Simulation summary

According to HISS, neutral antisite copper on the platinum sublattice in Cu5Pt (Cm) (simulation box of 36 atoms) has a density of states within about 0.4 eV of the Fermi level of 0.234 states/eV per atom. According to r2SCAN+rVV10, L12 GeNi3 has a density of states within about 0.4 eV of the Fermi level of 0.634 states/eV per atom. At the r2SCAN+rVV10 level, AlCo2Mo (P4/mmm) shows a density of states within about 0.4 eV of the Fermi level of 0.504 states/eV per atom. According to r²SCAN, a neutral Sc vacancy (next to 4 Pt and 12 Zn) in Sc3Pt2Zn9 (C2/m) (28-atom cell) has a density of states within about 0.4 eV of the Fermi level of 0.462 states/eV per atom.